Simulation summary

## Ba<sub>2</sub>Sc<sub>2</sub>O<sub>5</sub> (Ima2), calculated at 600 K
r²SCAN results
κ<sub>ph</sub>: 1.8 W/m·K
isotopically pure lattice thermal conductivity: 1.8 W/m·K
lattice thermal conductivity of a polycrystal with 100 nm grains: 1.5 W/m·K
lattice contribution to the thermal diffusivity: 0.77 mm²/s
heat capacity at constant volume (C<sub>v</sub>): 2.41 MJ/(m³ K)
anharmonic phonon line width in % of frequency (heat-capacity-weighted average): 7.8

## CdSe (cadmium selenide) (P6<sub>3</sub>/m), calculated at 300 K
r²SCAN+rVV10 results
κ<sub>L</sub>,a: 0.67 W/m·K
κ<sub>L</sub>,b: 0.67 W/m·K
LTC along the c-axis: 1.4 W/m·K
experiment: CdSe (hexagonal, P63mc): thermal conductivity = 6.9 W/(m K) (single crystal, along c); CdSe (hexagonal, point group 6mm, P63mc): thermal conductivity = 6.2 W/(m K) (single crystal, in the basal plane, 293 K)

## HfV<sub>2</sub>F<sub>8</sub> (C2/m), calculated at 600 K
r²SCAN+U results
κ<sub>L</sub>,a: 2.0 W/m·K
κ<sub>L</sub>,b: 3.1 W/m·K
LTC along the c-axis: 2.5 W/m·K

## Mg<sub>3</sub>In<sub>2</sub>Se<sub>6</sub> (R3), calculated at 600 K
r²SCAN+rVV10 results
κ<sub>ph</sub>: 1.6 W/m·K
isotopically pure lattice thermal conductivity: 1.6 W/m·K
lattice thermal conductivity of a polycrystal with 100 nm grains: 1.1 W/m·K
lattice contribution to the thermal diffusivity: 1.1 mm²/s
heat capacity at constant volume (C<sub>v</sub>): 1.47 MJ/(m³ K)
anharmonic phonon line width in % of frequency (heat-capacity-weighted average): 3.4

## Mg2InSbO6 (R3), at 600 K
r²SCAN results
κ<sub>L</sub>,a: 5.1 W/m·K
κ<sub>L</sub>,b: 5.1 W/m·K
LTC along the c-axis: 5.5 W/m·K

## Rb2SnSbH (P21/m), at 300 K
r²SCAN+rVV10 results
κ<sub>ph</sub>: 1.0 W/m·K
isotopically pure lattice thermal conductivity: 1.0 W/m·K
lattice thermal conductivity of a polycrystal with 100 nm grains: 0.83 W/m·K
lattice contribution to the thermal diffusivity: 0.98 mm²/s
heat capacity at constant volume (C<sub>v</sub>): 1.04 MJ/(m³ K)
anharmonic phonon line width in % of frequency (heat-capacity-weighted average): 4.8

## Ba<sub>2</sub>CrO<sub>4</sub> (P2<sub>1</sub>/c), calculated at 300 K
r²SCAN+U results
κ<sub>ph</sub>: 0.91 W/m·K
isotopically pure lattice thermal conductivity: 0.91 W/m·K
lattice thermal conductivity of a polycrystal with 100 nm grains: 0.85 W/m·K
lattice contribution to the thermal diffusivity: 0.45 mm²/s
heat capacity at constant volume (C<sub>v</sub>): 2.02 MJ/(m³ K)
anharmonic phonon line width in % of frequency (heat-capacity-weighted average): 7.2

## marcasite-type osmium ditelluride, calculated at 300 K
r²SCAN results
κ<sub>L</sub>,a: 27 W/m·K
κ<sub>L</sub>,b: 24 W/m·K
LTC along the c-axis: 39 W/m·K

## HfZr2Pd4Sb4 (I-42m), at 600 K
r²SCAN results
κ<sub>ph</sub>: 3.5 W/m·K
isotopically pure lattice thermal conductivity: 3.5 W/m·K
lattice thermal conductivity of a polycrystal with 100 nm grains: 2.3 W/m·K
lattice contribution to the thermal diffusivity: 2.0 mm²/s
heat capacity at constant volume (C<sub>v</sub>): 1.79 MJ/(m³ K)
anharmonic phonon line width in % of frequency (heat-capacity-weighted average): 1.3

## HgIn<sub>4</sub>As<sub>4</sub>Se (R3m), calculated at 600 K
r²SCAN+rVV10 results
κ<sub>L</sub>,a: 1.5 W/m·K
κ<sub>L</sub>,b: 1.5 W/m·K
LTC along the c-axis: 0.57 W/m·K

## MgMn<sub>3</sub>Te<sub>4</sub> (P-4m2), calculated at 300 K
r²SCAN+rVV10 results
κ<sub>ph</sub>: 8.0 W/m·K
isotopically pure lattice thermal conductivity: 8.1 W/m·K
lattice thermal conductivity of a polycrystal with 100 nm grains: 3.2 W/m·K
lattice contribution to the thermal diffusivity: 6.3 mm²/s
heat capacity at constant volume (C<sub>v</sub>): 1.26 MJ/(m³ K)
anharmonic phonon line width in % of frequency (heat-capacity-weighted average): 1.2

## Gd<sub>4</sub>Zr<sub>3</sub>O<sub>12</sub> (P-1), calculated at 600 K
r²SCAN results
κ<sub>L</sub>,a: 1.9 W/m·K
κ<sub>L</sub>,b: 1.9 W/m·K
LTC along the c-axis: 1.6 W/m·K

## orthorhombic LuFeO<sub>3</sub>, calculated at 600 K
r²SCAN+U results
κ<sub>ph</sub>: 2.5 W/m·K
isotopically pure lattice thermal conductivity: 2.5 W/m·K
lattice thermal conductivity of a polycrystal with 100 nm grains: 2.1 W/m·K
lattice contribution to the thermal diffusivity: 0.70 mm²/s
heat capacity at constant volume (C<sub>v</sub>): 3.54 MJ/(m³ K)
anharmonic phonon line width in % of frequency (heat-capacity-weighted average): 6.2

## antifluorite dimagnesium carbide, calculated at 600 K
r²SCAN results
κ<sub>ph</sub>: 14 W/m·K
isotopically pure lattice thermal conductivity: 15 W/m·K
lattice thermal conductivity of a polycrystal with 100 nm grains: 12 W/m·K
lattice contribution to the thermal diffusivity: 4.9 mm²/s
heat capacity at constant volume (C<sub>v</sub>): 2.93 MJ/(m³ K)
anharmonic phonon line width in % of frequency (heat-capacity-weighted average): 6.2

## SnGe<sub>2</sub>O<sub>4</sub> (P4<sub>2</sub>/mbc), calculated at 600 K
r²SCAN results
κ<sub>ph</sub>: 4.3 W/m·K
isotopically pure lattice thermal conductivity: 4.3 W/m·K
lattice thermal conductivity of a polycrystal with 100 nm grains: 3.0 W/m·K
lattice contribution to the thermal diffusivity: 1.6 mm²/s
heat capacity at constant volume (C<sub>v</sub>): 2.59 MJ/(m³ K)
anharmonic phonon line width in % of frequency (heat-capacity-weighted average): 4.9

## Zn<sub>2</sub>Mo<sub>3</sub>O<sub>8</sub> (P6<sub>3</sub>mc), calculated at 300 K
r²SCAN+U results
κ<sub>L</sub>,a: 11 W/m·K
κ<sub>L</sub>,b: 11 W/m·K
LTC along the c-axis: 7.2 W/m·K

## Zn<sub>8</sub>TeSe<sub>7</sub> (F-43m), calculated at 300 K
r²SCAN results
κ<sub>ph</sub>: 14 W/m·K
isotopically pure lattice thermal conductivity: 14 W/m·K
lattice thermal conductivity of a polycrystal with 100 nm grains: 6.2 W/m·K
lattice contribution to the thermal diffusivity: 8.1 mm²/s
heat capacity at constant volume (C<sub>v</sub>): 1.68 MJ/(m³ K)
anharmonic phonon line width in % of frequency (heat-capacity-weighted average): 0.99

## Cu<sub>2</sub>SiS<sub>3</sub> (Cmc2<sub>1</sub>), calculated at 300 K
r²SCAN results
κ<sub>L</sub>,a: 5.9 W/m·K
κ<sub>L</sub>,b: 5.8 W/m·K
LTC along the c-axis: 6.3 W/m·K
experiment: thermal conductivity = 2.3 W/(m K) (high-temperature allotrope, polycrystal, 298 K), thermal conductivity = 2.3 W/(m K) (high-temperature form, 300 K)

## AgCoInF<sub>6</sub> (P-31c), calculated at 300 K
r²SCAN+U results
κ<sub>L</sub>,a: 1.6 W/m·K
κ<sub>L</sub>,b: 1.6 W/m·K
LTC along the c-axis: 0.91 W/m·K

## BeS (beryllium sulfide) (P4<sub>2</sub>/mnm), calculated at 600 K
r²SCAN results
κ<sub>ph</sub>: 27 W/m·K
isotopically pure lattice thermal conductivity: 28 W/m·K
lattice thermal conductivity of a polycrystal with 100 nm grains: 17 W/m·K
lattice contribution to the thermal diffusivity: 11 mm²/s
heat capacity at constant volume (C<sub>v</sub>): 2.52 MJ/(m³ K)
anharmonic phonon line width in % of frequency (heat-capacity-weighted average): 1.4

## orthorhombic copper(II) tantalate (Pmmm), calculated at 300 K
r²SCAN results
κ<sub>ph</sub>: 9.6 W/m·K
isotopically pure lattice thermal conductivity: 9.7 W/m·K
lattice thermal conductivity of a polycrystal with 100 nm grains: 6.8 W/m·K
lattice contribution to the thermal diffusivity: 3.6 mm²/s
heat capacity at constant volume (C<sub>v</sub>): 2.68 MJ/(m³ K)
anharmonic phonon line width in % of frequency (heat-capacity-weighted average): 1.9

## CaMg2Ti2O7 (Cmc21), at 300 K
r²SCAN results
κ<sub>ph</sub>: 4.1 W/m·K
isotopically pure lattice thermal conductivity: 4.1 W/m·K
lattice thermal conductivity of a polycrystal with 100 nm grains: 3.3 W/m·K
lattice contribution to the thermal diffusivity: 1.4 mm²/s
heat capacity at constant volume (C<sub>v</sub>): 2.96 MJ/(m³ K)
anharmonic phonon line width in % of frequency (heat-capacity-weighted average): 3.3

## α-manganese telluride (P6<sub>3</sub>/mmc), calculated at 300 K
r²SCAN+rVV10 results
κ<sub>ph</sub>: 2.2 W/m·K
isotopically pure lattice thermal conductivity: 2.2 W/m·K
lattice thermal conductivity of a polycrystal with 100 nm grains: 1.8 W/m·K
lattice contribution to the thermal diffusivity: 1.3 mm²/s
heat capacity at constant volume (C<sub>v</sub>): 1.68 MJ/(m³ K)
anharmonic phonon line width in % of frequency (heat-capacity-weighted average): 4.1
experiment: thermal conductivity = 0.013 W/(cm K) (298 K, stoichiometric)

## SrAl<sub>2</sub>Sb<sub>2</sub>O<sub>7</sub> (R32), calculated at 600 K
r²SCAN results
κ<sub>ph</sub>: 2.0 W/m·K
isotopically pure lattice thermal conductivity: 2.0 W/m·K
lattice thermal conductivity of a polycrystal with 100 nm grains: 1.7 W/m·K
lattice contribution to the thermal diffusivity: 0.87 mm²/s
heat capacity at constant volume (C<sub>v</sub>): 2.34 MJ/(m³ K)
anharmonic phonon line width in % of frequency (heat-capacity-weighted average): 3.9